Calculated properties

DD-RSH-CAM run on monoclinic Ca4Ta2O9 (P21/c), interstitial hydrogen (H(i)) finished: (+1/-1) thermodynamic transition level above the valence band edge = 5.41 eV, (+1/-1) thermodynamic transition level below the conduction band edge = 1.63 eV
r2SCAN with HSE06 band edges run on BaBi2B4O10 (P21/c), K on Ba's site (remark: further charges may be stable) finished: unpaired electron number in the q = 0 state = 1, unpaired electron number in the q = -1 state = 0.00
DFT (r2SCAN) run on monoclinic ZrO2 (P21/c), Sc on Zr's site next to Si on Zr's site (remark: the host may rearrange around Sc_Zr–Si_Zr(+1)) finished: (+1/0) thermodynamic transition level above the valence band edge = -0.06 eV
DFT (r2SCAN) run on HfZr3N4 (R-3m), (01-18) surface, ending in HfZr3N4 over HfZr3N4 finished: outward shift δz of outer N atoms with respect to mid-slab = 0.07 Å, outward shift δz of outer Zr atoms with respect to mid-slab = -0.11 Å, outward shift δz of outer Hf atoms with respect to mid-slab = -0.13 Å
DFT (r2SCAN) run on trigonal BaPtTeO6(0001) surface (P312), terminated by a half layer of Ba, with 3 O beneath, from the bulk band edges finished: electron affinity (EA) = 0.69 eV
r2SCAN+rVV10 with HSE06 band edges run on Ca2Sb2S5 (P21/c), Sn on Sb's site, site 4e at 0.12 0.74 0.57 finished: unpaired electron number in the q = +1 state = 0.00, unpaired electron number in the q = 0 state = 1, unpaired electron number in the q = -1 state = 0.00
hybrid DFT (HSE06) run on LuTa3O9 (P21/m), (001) surface, ending in 2 O over Lu, from the bulk band edges finished: electron affinity (EA) = 3.25 eV
DFT (r2SCAN) run on orthorhombic Ba2YCu2CoO7 (Pmmm) finished: mean atomic volume = 13.4 Å³ per atom
DD-RSH-CAM run on monoclinic BiCuO2 (P21/m), vacancy on the oxygen sublattice (VO), site 2e at 0.8 0.25 0.92 (remark: further charges may be stable) finished: (+2/+1) thermodynamic transition level above the valence band edge = 0.98 eV, (+2/+1) thermodynamic transition level below the conduction band edge = 1.50 eV, (+1/0) thermodynamic transition level above the valence band edge = 1.23 eV, (+1/0) thermodynamic transition level below the conduction band edge = 1.24 eV
DFT (r2SCAN) run on layered perovskite NaYTiO4(211) surface (Pbcm), Na2O-terminated, with 2 O beneath finished: surface energy per unit area = 1.14 J m-2
r2SCAN+rVV10 with HSE06 band edges run on monoclinic PtN2S2 (C2/m), carbon-on-nitrogen substitution (CN), in equilibrium with the phases into which the crystal would decompose finished: defect formation energy at the valence band maximum (q = +1) = 1.49 eV, defect formation energy at the valence band maximum (q = 0) = 2.98 eV, defect formation energy at the valence band maximum (q = -1) = 4.93 eV
r2SCAN with HSE06 band edges run on monoclinic zinc tungstate, interstitial hydrogen (H(i)) (remark: further charges may be stable) finished: zero-phonon line (ZPL) for hole capture at q = 0 = 3.92 eV, structural relaxation energy after a defect of charge 0 captures a hole = 0.82 eV, avg. phonon energy (h⁺ capture at q = 0) = 81 meV, lower bound on the electron–phonon coupling strength (Huang–Rhys S) for hole capture at defect charge 0 = 10.1, ΔEb (classical, nonradiative hole capture, q = 0) = 2.92 eV, emission peak energy for radiative hole capture in charge state 0 = 3.10 eV